Calculated properties

[r2SCAN+rVV10] InN (0001) surface, 2×2, In adatoms, otherwise adsorbate-free, reaction Ga(CH3)3(g) → Ga(CH3)2* + CH3* (dissociative adsorption; Ga(CH3)2 goes to the In adatom and CH3 to the In rest atom) at an adatom and the nearest rest atom (bare In and bare In), periodic surface cell, 1.30 nm²: Ga-In bond length of the newly formed bond in the product = 2.76 angstrom, C-In bond length of the newly formed bond in the product = 2.19 angstrom